Simulation summary

crystal	space group	case	expt.	theory	remark	result
Al5As3P2	No. 160	-	-	rev-vdW-DF2	-	cell volume per atom 22.4 Å^3/atom
NaBa3BiO6	R-3c	-1% uniaxial strain along [1-100]	-	MACE-MPA-0 (machine-learned potential)	-	cell volume per atom 18.0 Å^3/atom
Al2CoNi	No. 123	(100) in-plane biaxial strain of +2.4%	-	EAM (force field)	-	elastic strain energy 9.222 meV/atom; avg. in-plane stress (+ = tension) 5.429 GPa
1T-HfSe2	P-3m1	+1.5% biaxial strain in the (0001) plane, other dimensions held	-	LDA	-	elastic strain energy 5.011 meV/atom; avg. in-plane stress (+ = tension) 2.226 GPa
Pb2ZrSnO6	Amm2	-	-	LDA	-	cell volume per atom 13.6 Å^3/atom
Mg2O5Zn3	No. 119	+0.75% [001] uniaxial strain	-	GGA-PBEsol	doubtful: the differences between the cells may be largely numerical noise or rounding	direction-averaged hole mass mh (harmonic mean) 0.872 m_e
bismuth chloride (BiCl3)	-	atomically thin sheet	-	PET-MAD-S 1.6 (machine-learned potential)	-	lowest q = 0 optical phonon frequency ν_opt (minus sign if imaginary) 36.51 cm-1
Mo4S7Se	No. 8	+1.6% equibiaxial strain in (100), other strain components zero	-	GFN1-xTB (tight binding)	doubtful: it relaxed to a cell whose proportions differ from the given one's by over 8%	elastic strain energy 5.264 meV/atom; avg. in-plane stress (+ = tension) 2.812 GPa
CGe2Si2Sn	No. 156	-	-	rev-vdW-DF2	-	cell volume per atom 18.4 Å^3/atom
Sb2TiAlO6	Pmm2	-	-	LDA	-	magnetic moment per atom 0.06 μ_B/atom
γ-triphosphorus pentanitride	No. 44	-	P3N5 (amorphous): optical gap = 5.1 eV (film, approximate value)	optB88-vdW	-	calculated Eg 2.65 eV
Al2AsGaP2	No. 8	-	-	r²SCAN	doubtful: it includes the strain energy of another functional's geometry	ΔEf -0.62 eV/atom